At the r2SCAN+rVV10 level, WSeS in R3m shows a G of 40 GPa and a tensile modulus of 98 GPa. At the r²SCAN level, the (101) surface of CaGeN2 in I-42d shows an E<sub>surf</sub> of 1.60 J m⁻². According to r²SCAN, BaCa2Te3 in P-3m1 has a V/N of 36.1 Å³ per atom. According to r2SCAN+rVV10, Ge<sub>2</sub>As<sub>2</sub>Se in Cmc2<sub>1</sub> has a heat of formation of -0.08 eV per atom.